First-principles data

Task: estimate the r2SCAN-D4//ωB97X-D3(BJ) result for the gas-phase ion-pair formation e⁻ + Ir(MeCp)(C2H4)2 → Ir(C2H4)2⁺ + MeCp⁻ + e⁻ (remark: not checked against measurements; a ground state's spin is unsure).
Answer: thermochemical threshold at 0 K 9.51 eV

Q: What does harmonic transition-state theory on optB88-vdW//rev-vdW-DF2 give for the surface reaction CH3C(CH2)NH2* → CH2C(CH2)NH2* + H* on the Ni-terminated δ-Ni2Si(100) surface (axes b < a < c) (remark: the same calculation in rev-vdW-DF2 missed its lab check on barriers)?
A: The log10(k1/s⁻¹), forward step, T = 200 °C is 4.2, the log10(k1/s⁻¹), forward step, T = 300 °C is 5.8, the log10(k1/s⁻¹), forward step, T = 400 °C is 7.0, the log₁₀(k_−1/s⁻¹), reverse step, per site with θ = 1 for each reacting adsorbate, T = 300 °C is 7.5 and the log₁₀ of the surface reaction probability per collision from the gas phase at 300 °C is 0.0.

Task: estimate the r2SCAN result for one added water molecule (whole or as two hydroxyls) in amorphous InGaZnO4 (cooled at 3 K/ps) (at a site beside a void where it rests at charge 0 as two hydroxyls, with O bonded to In at 2.20 Å, In at 2.29 Å, In at 2.44 Å, and O bonded to Ga at 1.91 Å, Zn at 1.98 Å) (remark: a learned potential made the glass; not checked against measurements, and a related check on crystals missed; one site in one model).
Answer: energy of the hydroxyl pair with respect to the undissociated molecule -0.49 eV

Q: What does rev-vdW-DF2//r2SCAN+rVV10 give for bis(cyclopentadienyl)dihydridomolybdenum adsorbed on a-WO3 with 4.1 OH/nm² (W native oxide model) (slab cell with a surface area of 1.46 nm²) (remark: not checked against measurements; one patch of a glass that a learned potential made)?
A: The energy change on adsorption of the intact molecule (negative if bound) is -1.22 eV.

Q: What does r2SCAN give for a Zn atom (neighbours O at 1.94, 1.96 and 1.98 Å; H at 1.72 and 1.82 Å; nearest metal Ga at 3.05 Å; 1.72 Å from the defect) at an O vacancy holding two H (charge +1; as two H on metals; the missing O was bonded to 2 Ga and 1 Zn; nearest metals Ga at 1.7 Å, Zn at 1.8 Å, Ga at 2.9 Å, Zn at 3.5 Å and Zn at 3.5 Å) in non-crystalline Ga-Zn oxide of metal composition Ga:Zn = 1:5 (remark: a learned potential made the glass; this form is never the stable one in HSE06)?
A: The Ns↑ − Ns↓ in the atom's PAW sphere is -0.015 electrons, the atomic p spin population (PAW sphere) is -0.005 electrons and the d-orbital spin population in the atom's PAW sphere is 0.094 electrons.

Q: What does HSE06 give for the Cl_O defect in a-In-Ga-Zn-O with a cation ratio of In:Ga:Zn = 1:3:6 (O site, originally CN = 3 with r(O–Ga) = 1.82, 1.83 Å and r(O–Zn) = 1.98 Å) (remark: a learned potential made the glass; not checked against measurements; one site in one model)?
A: The energy of reaction of ½Cl2 with the oxygen vacancy of charge 0 to give a filled site of charge +1 (Fermi level at the bottom of the conduction band, negative if energetically favourable) is -0.54 eV and the energy of reaction of ½Cl2 with the oxygen vacancy of charge +2 to give a filled site of charge +1 (Fermi level at the bottom of the conduction band, negative if energetically favourable) is -1.94 eV.

Task: estimate the r2SCAN+rVV10 result for NH3 adsorbed on GaAs(100)-(2×2), ending in As-S pairs (coverage 0.78 per nm², intact) (remark: not checked against measurements).
Answer: adsorption energy E_ads (negative = exothermic) -0.53 eV

Task: estimate the r2SCAN result for a Ge dangling bond (backed by two Si and one Ge) near the interface of SiO2 on relaxed Si0.25Ge0.75(001) (1.4 Å into the Si0.25Ge0.75 from interface 1) (remark: one site in one model; the same calculation in HSE06 failed its lab check on Si and SiC).
Answer: Hubbard U of the defect level, U_eff, with q = 0 as the middle charge state 0.57 eV

Task: estimate the optB88-vdW//rev-vdW-DF2 result for SiH3Cl adsorbed on Si-terminated ZrSi2(021) (axes c < a < b) (remark: the same calculation in rev-vdW-DF2 missed its lab check on binding energies).
Answer: Gibbs adsorption energy within the harmonic approximation at 200 °C and 10 Pa 0.64 eV, Gibbs adsorption energy within the harmonic approximation at 300 °C and 10 Pa 0.87 eV and Gibbs adsorption energy within the harmonic approximation at 400 °C and 10 Pa 1.10 eV

Q: What does transition-state theory on ωB97M-V//r2SCAN+rVV10 give for the reaction O-H* + AlMe2(OiPr) → O-AlMe2* + iPrOH (AlMe2(OiPr) = isopropoxodimethylaluminium) at a full inhibitor layer of bis(dimethylamino)dimethylsilane (bound by SiMe2(NMe2)2 + H* → SiC4H12N* + C2H7N; 2.1 per nm²) on amorphous SiO2 with 4.1 OH/nm² (cell footprint 1.45 nm², gas pressure set to 10 Pa) (remark: not checked against measurements; from a constrained structure, not a true saddle; one patch of a glass that a learned potential made; the slab has a lower form; the top may be a constrained point on the way into the layer; with estimated vibrations)?
A: The log10(r_net / s⁻¹) per site at 150 °C, competing reactions neglected is 4.2, the log10(r_net / s⁻¹) per site at 250 °C, competing reactions neglected is 3.3 and the log10(r_net / s⁻¹) per site at 350 °C, competing reactions neglected is 2.2.

Task: estimate the PBEsol result for charge-compensated La/Gd co-doped polar orthorhombic HfO2 (Pca2_1) with La on 3.12% and Gd on 3.12% of cation sites and vacancies on 1.56% of O sites (σ = 0, Hf30LaGdO63 SQS (one configuration), monodomain, direction 1 = longest axis, direction 3 = +P defined from the fluorite structure) (remark: not checked against measurements).
Answer: second-order elastic constant C44 86 GPa, second-order elastic constant C55 83 GPa and second-order elastic constant C66 118 GPa

Task: estimate the LC-ωPBE-D3(BJ)/SMD//B3LYP-D4 result for Si–Ge bond cleavage in SiH(SiH3)2-GeH3 (a cluster model of SiGe) by HF2⁻ in aqueous solution (3 additional explicit H₂O, etchant at 1 mol L⁻¹, associative reaction path) (remark: this method missed its lab check; the change with temperature is unreliable; a lower path may exist; ωB97M-V's barriers for Ge and SiGe are far above those from measured etch rates).
Answer: log₁₀(k_TST/s⁻¹) per bond (80 °C, [etchant] = 1 M) -7.5

Q: What does optB88-vdW on rev-vdW-DF2 geometries give for an ordered monolayer of the thiol C11H24OS (R-SH → RS* + ½ H2, R = 11-hydroxyundecyl) on clean cobalt (0001) surface (5.44 molecules/nm², 2 per cell) (remark: this kind of calculation missed its lab check; such changes were mostly too negative; noisy by about 0.05 eV)?
A: The Φ_coated − Φ_uncoated is -1.92 eV.

Task: estimate the binary-encounter-Bethe (BEB) theory on Hartree-Fock orbitals with an ωB97M-V threshold result for gaseous PH2(OEt) (name: ethoxyphosphine) (remark: not checked against measurements).
Answer: electron-impact total ionization cross section (TICS) at 70 eV 10.6 Å², electron-impact total ionization cross section (TICS) at 100 eV 10.3 Å², electron-impact total ionization cross section (TICS) at 200 eV 8.23 Å², electron-impact total ionization cross section (TICS) at 500 eV 4.84 Å² and electron-impact total ionization cross section (TICS) at 1000 eV 2.93 Å²

Task: estimate the r2SCAN on r2SCAN+rVV10 geometries result for a free-standing (001) film of 2 cation layers cut from polar orthorhombic (Pca21) HfO2 (polar axis c, with 2 H2O taken up on each face per 26 Å² cell, faces named by its polarization as cut) (remark: not checked against measurements; the film left that phase as it relaxed, and what it became depends on the search; sensitive to the arrangement of H).
Answer: vacuum level (VL) offset of the +P face with respect to the −P face 0.00 eV

Task: estimate the transition-state theory on rev-vdW-DF2//r2SCAN+rVV10 result for the reaction [C5H7O2]* + Ru(dmbd)(CO)3 → [C5H7O2]Ru(dmbd)(CO)2* + CO (Ru(dmbd)(CO)3 = tricarbonyl(2,3-dimethylbutadiene)ruthenium) at a full inhibitor layer of acetylacetone (enol) (bound by Hacac + NH2* → C5H7O2* + NH3; 3.4 per nm²) on a-Si3N4 with 4.3 NH2/nm² and 4.3 NH/nm² (cell footprint 1.16 nm², gas pressure set to 10 Pa) (remark: not checked against measurements; its edge-sharing tetrahedra may be unusually reactive; one patch of a glass that a learned potential made; the slab has a lower form; with estimated vibrations).
Answer: −kB d ln k_des/d(1/T) of the gaseous product at 250 °C 0.19 eV and log10 of the desorption rate constant of the gaseous product in s⁻¹ at 250 °C 10.8